Task: estimate the r²SCAN ΔSCF on r²SCAN+rVV10 geometries result for a surface Ru atom (bonded to 9 Ru, and to O and C of the adsorbate; level with the adsorbate-free surface's top heavy atom; one of 2 alike) beside reacted tricarbonyl(1,3-cyclohexadiene)ruthenium (split into C8H8O2Ru (on Ru) and CO (on Ru)) on adsorbate-free Ru(0001) (surface coverage 0.99 nm⁻²) (remark: its lab check passed, but had no case like this; other products may be lower).
Answer: Ru 3d5/2 binding energy (referenced to the Fermi level, calibrated to one measured line) 279.82 eV, binding energy offset of the ruthenium 3d5/2 photoemission peak from the substrate's own peak -0.18 eV, initial-state component of the Ru 3d5/2 binding energy shift with respect to the substrate line -0.12 eV and Ru 3d5/2 XPS shift due to final-state effects, measured from the substrate's own peak -0.06 eV